Computed values

MgYPt₂ intermetallic (Fm3̄m) by HISS → bulk modulus 115 GPa
Fe₄Co₅ intermetallic (I4/mmm) by r2SCAN (remark: doubtful: it relaxed to a cell whose proportions differ from the given one's by over 8%) → formation energy -0.03 eV/atom